r2SCAN with HSE06 band edges run on cubic barium difluoride, substitutional Sc impurity at the Ba site, under the most favorable growth conditions for the defect (remark: further charges may be stable) finished: formation energy with Fermi level at valence band top (charge +1) = -5.83 eV, formation energy with Fermi level at valence band top (charge 0) = 1.90 eV, formation energy with Fermi level at valence band top (charge -1) = 9.85 eV
r2SCAN+rVV10 with HSE06 band edges run on Ba2BiInS5 in Cmc21, S vacancy, site 4a at 0 0.5 0.91, in the growth that favours it most (remark: further charges may be stable) finished: formation energy with Fermi level at valence band top (charge +2) = -0.70 eV, formation energy with Fermi level at valence band top (charge +1) = 0.58 eV, formation energy with Fermi level at valence band top (charge 0) = 1.37 eV
r2SCAN meta-GGA run on orthorhombic Zr2ZnN in Cmcm, (021) facet, outermost layer ZrZn, subsurface N finished: tensile surface stress averaged over directions = 2.3 N/m
r2SCAN+rVV10 run on triclinic C19H13BrO3S in P-1 finished: energy above hull = 237 meV/atom, cohesive energy = 5.24 eV/atom, density = 1.79 g/cm³